First-principles data

| crystal | symmetry | system | functional | remark | ionization potential [eV] |
|---|---|---|---|---|---|
| (1 1 0) MgCuP surface | F-43m, cubic | slab thickness = 8.2 Å | N12-SX | - | 3.79 |
| MgCd2Sn2Se5 | R3m | (11-20) surface, 6.1 Å film | HSE06 | - | 4.62 |
| SbSe2 | - | Bi substituting for Se (3-fold site) in a sheet, 1 in 48 | mBEEF | doubtful | 5.22 |
| (0 1 0) InGa3N2As2 surface | Cm, monoclinic | slab thickness = 5.4 Å | PBEsol | - | 4.94 |
| SnTe2 | P-3m1 | (0001) surface, 5.7 Å film | MS-PBEl | - | 5.49 |
| (1 0 0) Rb2TiCl4Br2 surface | I4/mmm, tetragonal | slab thickness = 3.6 Å | PBEsol | - | 6.62 |
| (0 1 0) In4GaAs4Sb surface | Cm, monoclinic | slab thickness = 6.5 Å | r2SCAN | - | 5.08 |
| InSbSTe2 | Pm, monoclinic | atomically thin sheet, 1-layer-thick film | HSE06+D3 | doubtful | 5.73 |